Computed values

terlinguaite (Hg₂OCl) by r²SCAN+rVV10 (remark: elastically unstable) => elastic constant (C46) -1.2 GPa
Ni-Rh-Sn compound NiRhSn [P4/nmm], Mössbauer hyperfine parameters of 119Sn by r²SCAN => isomer shift against CaSnO3 or SnO2 (Sn) 1.48 mm/s, quadrupole splitting (Sn) 0.35 mm/s, field gradient Vzz (Sn) -4.25 ×10²¹ V/m², field gradient's asymmetry (Sn) 0.00
LaRh2In [P4/mmm] by r²SCAN => reflectance (450 nm) 41 %, reflectance (550 nm) 48 %, reflectance (633 nm) 54 %, reflectance (650 nm) 56 %
alpha-PbO2-type SnO₂ [Pbcn] by r²SCAN => elastic constant (C44) 87.0 GPa, elastic constant (C55) 108 GPa, elastic constant (C66) 127 GPa